With optB86b-vdW, we obtain for an antiparallel bilayer of H-WTe2 on H-MoTe2 in AbA AcA stacking (atomic planes listed from the bottom, A/B/C for anions, layers strained to share one in-plane unit cell) (remark: not checked against measurements) an electrostatic potential difference (vacuum above minus vacuum below) of 20.8 mV.
Calculations on a surface N atom (bonded to 4 Al; 2.5 Å below the surface's top heavy atom; one of 12 alike) of NH2-terminated AlN(0001) with NH3 replacing NH2 on one in four of the top Al atoms with HSE06 ΔSCF on r2SCAN+rVV10 geometries (remark: its lab check passed, but had no case like this; the slab has an unscreened polarization field; the slab's own field lowers the top's lines by roughly 0.55 eV against the substrate's) yield a N 1s BE shift from the substrate signal of -0.21 eV.
Calculations on the gas-phase reaction Ge(NEt2)2 → Ge(NEt2) + NEt2 with PBE0-D3(BJ) (remark: not checked against measurements) yield a BDE_298 of 263.5 kJ mol⁻¹ and a reaction entropy ΔSr (298 K, 1 bar) of 200 J/(mol K).
Calculations on a C atom (in C6H16NSi; bonded to 2 H, N and C; one of 2 alike) of the adsorbed product of the step O-H* + SiMe3(NEt2) → O-SiMe2(NEt2)* + CH4 on OH-terminated amorphous SiO2 (4.1 OH nm⁻²) (0.69 nm⁻² coverage) with r2SCAN ΔSCF on r2SCAN+rVV10 geometries (remark: its lab check passed, but had no case like this; one small patch, and a learned potential made the glass; the surface is metastable, as it has a lower form; the product may have lower forms) yield a C 1s BE (vs. E_vac of the adsorbate-free surface, one-point calibration to experiment) of 291.07 eV.
Calculations on Sb on Sn's site in alpha-SnO (space group P4/nmm) (with the pure elements as reservoirs) with HSE06 (remark: an unsure finite-size correction; not checked against measurements) yield a ΔHf (EF = E_VBM + Eg/2) of 0.86 eV, a thermodynamically stable charge state at EF = E_VBM + Eg/2 of 1 e and a defect formation energy at the valence band maximum (q = +1) of 0.68 eV.
With HSE06 on r2SCAN geometries, we obtain for an O atom (bonded to 1 In and 2 Ga; 2.89 Å from the defect) at an O vacancy (charge +2; the missing O was bonded to 4 Ga; nearest metals Ga at 2.2 Å, Ga at 2.2 Å, Ga at 2.5 Å, Ga at 2.7 Å and Ga at 3.5 Å) in amorphous In-Ga oxide (In:Ga = 1:5) (remark: such values missed their lab check; a learned potential made the glass) a C_Q(¹⁷O) of 6.04 MHz.
With ωB97M-V//ωB97X-D3(BJ), we obtain for the gas-phase dissociative electron attachment e⁻ + HfCpBr3 → HfBr3 + Cp⁻ (remark: not checked against measurements) a thermochemical threshold Eth(0 K) of 2.80 eV.
With rev-vdW-DF2, we obtain for the reaction Al(CH3)F* → AlF* + CH3* on Al/Rh-terminated RhAl(110) (remark: this method missed its lab check) an energy barrier for the surface reaction from the adsorbed initial state of 0.72 eV.
With r2SCAN-D4//ωB97X-D3(BJ), we obtain for the SiH3⁻ + Sc(SiH3)2 fragmentation channel in DEA to gaseous Sc(SiH3)3 (remark: not checked against measurements; an electronic state is unsure) a thermochemical threshold Eth(0 K) of 0.91 eV.
With r²SCAN, we obtain for an O atom (bonded to 3 In; to 3 In and 1 Zn without the defect; 1.52 Å from the defect) at an O vacancy holding two H (charge +2; as one H on metal and a hydroxyl; the missing O was bonded to 1 In and 2 Zn; nearest metals Zn at 1.9 Å, In at 2.2 Å, Zn at 2.4 Å, In at 3.1 Å and Zn at 3.6 Å) in amorphous mixed oxide of indium, gallium and zinc in the atomic proportions 2:1:3 (remark: such values missed their lab check; a learned potential made the glass) a C_Q(¹⁷O) of 3.70 MHz and an EFG asymmetry parameter η of 0.63.
With HSE06-D3//r2SCAN+rVV10, we obtain for AlMe3 adsorbed on bare MgO(100) (undissociated, 0.71 molecules/nm²) (remark: not checked against measurements; counts from the monomer, though the vapour can be largely dimers) an adsorption energy, negative when adsorption is favourable of -2.31 eV.
With r2SCAN on r2SCAN+rVV10 geometries, we obtain for a Cl atom (in Cl4Si2; bonded to Si; one of 4 alike) of reacted Si2Cl6 (split into Cl4Si2 (on O) and 2 × Cl (on Mo)) on Mo(110) surface with a 1/2 ML (2×1) oxygen overlayer in threefold sites (0.89 nm⁻² coverage) (remark: other products may be lower) an initial-state Bader charge of Cl (no core hole) of -0.74 e, a Bader charge on Cl in the core-hole state, including the charge of the hole of -0.04 e, a core-hole-induced increase in the adsorbate's Bader electron count (overestimates CT) of 0.44 and an initial-state Cl 2p3/2 CLS range over like atoms (max − min) of 0.07 eV.
With LAK, we obtain for FeB-type HfSi (space group Pnma) (crystal structure from r²SCAN, cell edges b, c, a in order of increasing length) a ρ₀λ product along a (constant mean free path approximation) of 32.8 ×10⁻¹⁶ Ω m², a ρλ along the b axis at constant λ of 28.9 ×10⁻¹⁶ Ω m², a ρ₀λ product along c (constant mean free path approximation) of 35.0 ×10⁻¹⁶ Ω m² and a constant-mean-free-path ρλ (harmonic mean over the three principal axes) of 32.0 ×10⁻¹⁶ Ω m².
With r2SCAN+rVV10, we obtain for tetragonal (P42/nmc) ZrO2 with Si on 6.25% of the cation sites (clamped to the polar phase's (111) plane at +1% biaxial strain, in its own lowest orientation, one quasi-random Zr30Si2O64 cell) (remark: not checked against measurements; the tetragonal cell is distorted, and is tetragonal only on average) a theoretical E_gap (counting any defect levels) of 4.6 eV.
With PBEsol ΔSCF on HSE06 geometries, we obtain for a Ga atom (bonded to 1 H at 1.54 Å and 3 O at 1.87 to 1.92 Å; bonded to the added H; 2.2 Å into the amorphous SiO2 from the interface at the N face (000-1) of GaN) at interstitial H (charge -1; 3.7 Å into the amorphous SiO2 from the interface at the N face (000-1) of GaN) in a stack of SiO2 on polar-face GaN (remark: atoms' shifts narrowly missed their lab check; one small model of the interface) a screening part of the defect-induced Ga 2p core-level shift (same atom, with vs. without the defect) of 0.13 eV.
Calculations on a Zn atom (bonded to 4 O; 2.45 Å from the defect) at an O vacancy holding one H (charge +1; as H on metal; the missing O was bonded to 1 In, 1 Ga and 2 Zn; nearest metals Ga at 1.9 Å, In at 2.2 Å, Zn at 2.3 Å, Zn at 2.5 Å and Zn at 3.6 Å) in amorphous InGaZnO4 (cooled at 270 K/ps) with HSE06 on r2SCAN geometries (remark: such values missed their lab check; a learned potential made the glass; includes a lasting rearrangement of the glass; the sign means little, as η is near 1) yield a ⁶⁷Zn NMR quadrupolar coupling parameter C_Q of 21.6 MHz.
With r²SCAN, we obtain for a substitutional Cu impurity at the W site (Cu_{W}) in WSi2 (space group I4/mmm) (rich limits from the elemental reference phases or the onset of spontaneous vacancy formation, neglecting secondary compound phases) (remark: not checked against measurements; may not be converged with the cell's size) a solution energy of Cu under W-rich conditions, relative to bulk Cu of 3.11 eV and a solution energy of Cu under Si-rich conditions, relative to bulk Cu of 2.17 eV.
Calculations on the elementary step cyclo-C5* → CCCCC* on the Rh(111) surface (ring-C5: a ring of bare carbon atoms) with r2SCAN+rVV10//rev-vdW-DF2 (remark: the same calculation in rev-vdW-DF2 missed its lab check; the slab's lower magnetic state isn't used) yield an energy barrier for the surface reaction from the adsorbed initial state of 0.28 eV.
Calculations on the gas-phase fragmentation [OCH3]⁺ (rearranged structure) → O⁺ + CH3 (parent molecule: methoxy radical) with ωB97M-V//ωB97X-D3(BJ) (remark: not checked against measurements; unsure, as CCSD(T) disagrees) yield a dissociation energy at 0 K of 10.55 eV.
With HSE06 on r2SCAN geometries, we obtain for an O atom (bonded to 4 In at 2.11 to 2.28 Å) in amorphous In2O3 (defect-free, quenched sample 3) (remark: such values missed their lab check; a learned potential made the glass) a C_Q(¹⁷O) of 1.99 MHz.
Calculations on the dissociation step H2* → 2H* on the silicon-terminated (011) surface of IrSi (indexed with b < a < c) with rev-vdW-DF2 (remark: this method missed its lab check; the saddle is mainly another motion than the bond's breaking) yield an energy barrier for the surface reaction from the adsorbed initial state of 0.42 eV and a saddle-point energy with respect to the gaseous reactant of 0.36 eV.
Calculations on the pre-reactive complex in the gas-phase insertion reaction of MoCl5 with SiH2 to give Mo(SiH2Cl)Cl4 (2S+1 = 2) with PW6B95-D3(BJ)//ωB97X-D3(BJ) (remark: not checked against measurements) yield an enthalpy at 298 K with respect to the infinitely separated reactants of -143.2 kJ mol⁻¹.
Calculations on the Σ31 (7-32)[11-2] symmetric tilt grain boundary in bcc W with PBEsol + Landauer transport (remark: the same calculation in r2SCAN missed its lab check) yield an areal resistance of 1.37 fΩ m², a 1 − T̄ (T̄ = mean electron transmission probability) of 56.1 % and a specific Landauer conductance (per unit area) of 0.4107 ×10¹⁵ S/m².
Calculations on (cyclopentadienyl)tris(dimethylamido)hafnium adsorbed on a full inhibitor layer of ethanethiol (bound by EtSH → C2H5S* + ½ H2; 6.1 per nm²), less one molecule per cell, on Cu(111) (clean surface) (in-plane cell area 1.48 nm²) with r2SCAN+rVV10 yield a minimum molecule–inhibitor H–H distance of 2.10 Å, an elevation of the precursor's Hf above the highest non-hydrogen atom of the undisturbed layer of 2.4 Å and a q_Bader of the adsorbed molecule of 0.00 e.
With PBE0-D3(BJ)//ωB97X-D3(BJ), we obtain for the gas-phase dissociative electron attachment e⁻ + Mg(NH2)(NEt2) → Mg(NEt2) + NH2⁻ (remark: not checked against measurements) a thermochemical threshold Eth(0 K) of 2.89 eV.
With PBEsol on HSE06 geometries, we obtain for interstitial O next to interstitial O in β-Ga2O3 (space group C2/m) (charge -1, spin 1/2, about Ci symmetry) (remark: this charge is never the stable one) a spin population summed over all Ga atoms of 0.00 electrons and a spin population summed over all O atoms of 1.00 electrons.
With RPBE on r2SCAN geometries, we obtain for Ti on Ru's site at the top of the slip by 1/3[-12-10] on (10-10) in Ru (space group P63/mmc) (remark: not checked against measurements; the reference site may not be converged) an E_seg at the site nearest the fault plane, negative for binding of -0.431 eV.
With transition-state theory on r2SCAN+rVV10 with RPBE's prefactor, we obtain for a single Ru adatom on Co(0001) with Pb in a quarter of its top layer (remark: not checked against measurements; the adatom is metastable, as it's lower once it enters or rearranges the surface; the added element's arrangement is assumed) a per-path rate constant for hopping in the lowest-barrier direction at 25 °C of 0.00031 s⁻¹, a per-path rate constant for hopping in the lowest-barrier direction at 100 °C of 0.48 s⁻¹, a per-path rate constant for hopping in the lowest-barrier direction at 250 °C of 2100 s⁻¹ and a per-path rate constant for hopping in the lowest-barrier direction at 400 °C of 220000 s⁻¹.
With PBE0-D3(BJ)//ωB97X-D3(BJ), we obtain for the gas-phase dissociative ionization e⁻ + Ru(EtCp) → Ru + EtCp⁺ + 2 e⁻ (remark: not checked against measurements; an atom's spin-orbit lowering may be too small; a ground state's spin is unsure) a thermochemical threshold Eth(0 K) of 10.86 eV.
Calculations on the band of the bend of OH bonded to two Hf (the 3rd highest in wavenumber of 5 such; one mode per cell) at the reacting site after the step O-H* + HfCl4 → O-HfCl3* + HCl on OH-covered monoclinic HfO2(-111) (2.3 terminal OH nm⁻², 2.3 bridging OH nm⁻²) (1.3 nm² per periodic cell) with r2SCAN+rVV10 (remark: such values missed their lab check in r2SCAN+rVV10; the product may have lower forms) yield a harmonic vibrational wavenumber ν̃ of 780 cm^-1.
With LDA, we obtain for antipolar orthorhombic (Pbca) ZrO2 with Ce on 12.5% of the cation sites, with the dopants filling adjacent cation planes in turn, normal to the polar phase's c axis (fully relaxed Zr28Ce4O64 supercell) a pseudocubic short-axis length of 5.049 Å, an intermediate pseudocubic lattice constant of 5.083 Å and a longest pseudocubic axis of 5.238 Å.
Calculations on dissolved Co in MoN (space group Pnma) (rich limits from the elemental reference phases or the onset of spontaneous vacancy formation, neglecting secondary compound phases) with optB86b-vdW on r2SCAN geometries (remark: not checked against measurements; the perfect host can distort, which makes this less sure; this route is in doubt) yield a Mo-rich equilibrium activation enthalpy of interstitial diffusion, with its most stable site as the zero of energy of 5.14 eV and a N-rich equilibrium activation enthalpy of interstitial diffusion, with its most stable site as the zero of energy of 6.21 eV.